When Mg3Cu8In (R3m) is calculated with DFT-r2SCAN, the partial DOS of Cu 3d states at EF per eV and Cu atom is 0.11, the partial DOS of In 5s states at EF per eV and In atom is 0.079 and the partial DOS of In 5p states at EF per eV and In atom is 0.88.

When orthorhombic Au1 Ba2 Se5 Te1 (Cmc2_1) is calculated with r2SCAN+rVV10, the partial DOS of Ba 5d states at EF per eV and Ba atom is 0.034, the partial DOS of Au 5d states at EF per eV and Au atom is 0.37, the partial DOS of Te 5s states at EF per eV and Te atom is 0.002, the partial DOS of Te 5p states at EF per eV and Te atom is 0.009 and the partial DOS of Se 4p states at EF per eV and Se atom is 0.25.

When BaRh5P2 (Immm) is calculated with DFT-r2SCAN, the partial DOS of Ba 5d states at EF per eV and Ba atom is 0.11, the partial DOS of Rh 4d states at EF per eV and Rh atom is 0.42 and the partial DOS of P 3p states at EF per eV and P atom is 0.17.

When trigonal Cr1 Fe4 Ta1 (P-3m1) is calculated with DFT-r2SCAN, the partial DOS of Ta 5d states at EF per eV and Ta atom is 1.53, the partial DOS of Cr 3d states at EF per eV and Cr atom is 0.46 and the partial DOS of Fe 3d states at EF per eV and Fe atom is 0.58.

When tetragonal Ir4 Mg1 Si3 Y2 (P-4m2) is calculated with DFT-r2SCAN, the partial DOS of Y 4d states at EF per eV and Y atom is 0.87, the partial DOS of Ir 5d states at EF per eV and Ir atom is 0.43 and the partial DOS of Si 3p states at EF per eV and Si atom is 0.51.

When Y3Mg3PtCuZn (P-6) is calculated with DFT-r2SCAN, the partial DOS of Y 4d states at EF per eV and Y atom is 1.34, the partial DOS of Pt 5d states at EF per eV and Pt atom is 0.13, the partial DOS of Cu 3d states at EF per eV and Cu atom is 0.075 and the partial DOS of Zn 3d states at EF per eV and Zn atom is 0.013.

When orthorhombic Cu1 Ga5 (Cmmm) is calculated with DFT-r2SCAN, the partial DOS of Cu 3d states at EF per eV and Cu atom is 0.11, the partial DOS of Ga 4s states at EF per eV and Ga atom is 0.11 and the partial DOS of Ga 4p states at EF per eV and Ga atom is 0.29.

We ran DFT-r2SCAN on tetragonal Ir1 Si2 Zr2 (P4/mbm) and found that its partial DOS of Zr 4d states at EF per eV and Zr atom is 0.73, its partial DOS of Ir 5d states at EF per eV and Ir atom is 0.42 and its partial DOS of Si 3p states at EF per eV and Si atom is 0.086.

When orthorhombic Al8 Co2 Yb1 (Pbam) is calculated with DFT-r2SCAN, the partial DOS of Yb 5d states at EF per eV and Yb atom is 0.20, the partial DOS of Yb 4f states at EF per eV and Yb atom is 0.59, the partial DOS of Co 3d states at EF per eV and Co atom is 0.34 and the partial DOS of Al 3p states at EF per eV and Al atom is 0.13.

We ran DFT-r2SCAN on cubic Ga12 Ho4 Pd1 (Im-3m) and found that its partial DOS of Ho 5d states at EF per eV and Ho atom is 0.22, its partial DOS of Pd 4d states at EF per eV and Pd atom is 0.078, its partial DOS of Ga 4s states at EF per eV and Ga atom is 0.050 and its partial DOS of Ga 4p states at EF per eV and Ga atom is 0.12.

We ran DFT-r2SCAN on tetragonal B1 Gd1 Ir1 N1 (P4/nmm) and found that its partial DOS of Gd 5d states at EF per eV and Gd atom is 0.13, its partial DOS of Gd 4f states at EF per eV and Gd atom is 0.012, its partial DOS of Ir 5d states at EF per eV and Ir atom is 0.27, its partial DOS of B 2p states at EF per eV and B atom is 0.055 and its partial DOS of N 2p states at EF per eV and N atom is 0.025.

When hexagonal Ni6 Si4 Zr1 (P-6m2) is calculated with DFT-r2SCAN, the partial DOS of Zr 4d states at EF per eV and Zr atom is 1.47, the partial DOS of Ni 3d states at EF per eV and Ni atom is 0.75 and the partial DOS of Si 3p states at EF per eV and Si atom is 0.31.